hcp Gd in P63/mmc, (0001) surface, 8.7 Å film | r²SCAN (remark: doubtful) | electronic density of states near the Fermi level (within about 0.2 eV): 1.177 states/eV per atom | spin polarization near the Fermi level: 46.57 %